DFT results

gaseous FCN, name: cyanogen fluoride by ωB97M-V//ωB97X-D3(BJ) → energy change on structural relaxation of the cation after vertical ionization -0.34 eV
gaseous CoF2, name: cobalt difluoride by ωB97M-V//ωB97X-D3(BJ) → energy change on structural relaxation of the cation after vertical ionization -0.23 eV, E(anion, optimized) − E(anion, neutral geometry) -0.06 eV
gaseous SbOF, name: fluorooxoantimony by ωB97M-V//ωB97X-D3(BJ) → energy change on structural relaxation of the cation after vertical ionization -0.39 eV, E(anion, optimized) − E(anion, neutral geometry) -0.16 eV
gaseous Al(OH2), name: aquaaluminium by ωB97M-V//ωB97X-D3(BJ) (remark: a structure keeps a stray imaginary mode; the neutral has a lower form) → energy change on structural relaxation of the cation after vertical ionization -0.03 eV
gaseous CoHCl2, name: dichlorohydridocobalt by ωB97M-V//ωB97X-D3(BJ) → energy of the rearranged cation relative to the cation at the neutral geometry -2.44 eV, E(anion, optimized) − E(anion, neutral geometry) -0.74 eV
gaseous TeMe(vinyl), name: methyl(vinyl)tellurium by ωB97M-V//ωB97X-D3(BJ) → energy change on structural relaxation of the cation after vertical ionization -0.06 eV
gaseous InF3(thf), name: trifluoro(tetrahydrofuran)indium by ωB97M-V//ωB97X-D3(BJ) → energy of the rearranged cation relative to the cation at the neutral geometry -1.68 eV, adiabatic minus vertical energy of the anion (relaxed anion is a loose complex of fragments) -1.46 eV
gaseous GeF4(PH3), name: tetrafluoro(phosphine)germanium by ωB97M-V//ωB97X-D3(BJ) → E_cation(relaxed, weakly bound fragments) − E_cation(neutral geometry) -1.93 eV
gaseous MoCl4(PMe3), name: tetrachloro(trimethylphosphine)molybdenum by ωB97M-V//ωB97X-D3(BJ) → energy change on structural relaxation of the cation after vertical ionization -0.23 eV, E(anion, optimized) − E(anion, neutral geometry) -0.88 eV
gaseous Ir(acac)(CO)2, name: (acetylacetonato)dicarbonyliridium by ωB97M-V//ωB97X-D3(BJ) → energy change on structural relaxation of the cation after vertical ionization -0.25 eV, E(anion, optimized) − E(anion, neutral geometry) -0.21 eV
gaseous WSCl2, name: dichlorosulfidotungsten by ωB97M-V//ωB97X-D3(BJ) (remark: a ground state's spin is unsure) → energy change on structural relaxation of the cation after vertical ionization -0.27 eV, E(anion, optimized) − E(anion, neutral geometry) -0.04 eV
gaseous BCl3(SMe2), name: trichloro(dimethyl sulfide)boron by ωB97M-V//ωB97X-D3(BJ) → E_cation(relaxed, weakly bound fragments) − E_cation(neutral geometry) -1.39 eV